{"compound": "Ca₂Ir₃NiGe₄", "space_group": "C222", "system": "In_Ge defect (site 1 of 3), substitution level 1/12", "method": "rMS-RPBEl", "remark": "doubtful: it includes the strain energy of another functional's geometry", "substitution energy [eV]": 0.87}
{"compound": "Hf4C3N", "system": "(110) film, about 11 Å thick ({100} on the underlying cubic axes)", "method": "hybrid DFT (HSE06)", "work function [eV]": 3.36}
{"compound": "Nb2RhCo", "space_group": "P4/mmm", "method": "DFT (r2SCAN)", "density of states within about 0.2 eV of the Fermi level [states/eV per atom]": 0.895}
{"compound": "H₃OBr", "system": "neutral V_Br defect in a sheet, 35 atoms per supercell", "method": "MS-B86bl", "remark": "doubtful", "electron affinity [eV]": 2.56}